PBE0-D3(BJ)//ωB97X-D3(BJ) run on gaseous Re(SiH3)Cl4 (remark: the singlet is spin-contaminated, so the true gap may be twice this; strong spin-orbit coupling is left out) finished: energy of the singlet state with respect to the triplet state = 30.7 kJ mol⁻¹
ωB97M-V//ωB97X-D3(BJ) run on gaseous Ni(Me-amd)(SiH3), Me-amd: N,N'-dimethylacetamidinate (remark: the singlet is spin-contaminated, so the true gap may be twice this) finished: energy of the singlet state with respect to the triplet state = 24.5 kJ mol⁻¹
PW6B95-D3(BJ)//ωB97X-D3(BJ) run on gaseous Ru(CH3C(O)CHC(CH2)O)(acac)2, acac: acetylacetonate (remark: the singlet is spin-contaminated, so the true gap may be twice this) finished: energy of the singlet state with respect to the triplet state = 4.7 kJ mol⁻¹
r²SCAN-D4//ωB97X-D3(BJ) run on gaseous Mo(CH3O)Br3 (remark: the singlet is spin-contaminated, so the true gap may be twice this) finished: energy of the singlet state with respect to the triplet state = 38.7 kJ mol⁻¹